We ran DFT (PBEsol) on LaNiZn in P6̄2m, no. 189 (after r2SCAN structural relaxation) and found that its mean Fermi velocity is 3.78 ×10⁵ m/s. We ran r2SCAN meta-GGA on L11 PtCu in R-3m (r2SCAN structure) and found that its mean Fermi velocity is 8.67 ×10⁵ m/s. When β-NiAs₂ (DFT-r2SCAN optimised structure, c_0 < a_0 < b_0) is calculated with HSE06 hybrid DFT, the mean Fermi velocity is 6.80 ×10⁵ m/s. When LaNiSi2 in Cmcm (r2SCAN structure, axes c < a < b) is calculated with r2SCAN meta-GGA, the mean Fermi velocity is 5.83 ×10⁵ m/s. We ran LAK on Ti₂Ga₃ in P4/m, no. 83 (after r2SCAN structural relaxation) and found that its mean Fermi velocity is 4.25 ×10⁵ m/s. When LuAu₂ in I4/mmm, no. 139 (after r2SCAN structural relaxation) is calculated with LAK, the mean Fermi velocity is 8.82 ×10⁵ m/s. We ran LAK on hcp Pb in P63/mmc (r2SCAN structure) and found that its mean Fermi velocity is 13.5 ×10⁵ m/s. When YOsB₂ in Pnma, no. 62 (r2SCAN cell and atomic positions, with c > a > b) is calculated with HSE06 hybrid DFT, the mean Fermi velocity is 2.73 ×10⁵ m/s. We ran DFT (PBEsol) on L12 LaPd₃ (after r2SCAN structural relaxation) and found that its mean Fermi velocity is 7.81 ×10⁵ m/s. When ReGa₃ in P4₂/mnm, no. 136 (after r2SCAN structural relaxation) is calculated with LAK, the mean Fermi velocity is 2.50 ×10⁵ m/s. When cubic Laves phase LaIr₂ (after r2SCAN structural relaxation) is calculated with r2SCAN + SOC, the mean Fermi velocity is 2.80 ×10⁵ m/s. When YMgAl in P-62m (r2SCAN structure) is calculated with r2SCAN meta-GGA, the mean Fermi velocity is 4.48 ×10⁵ m/s.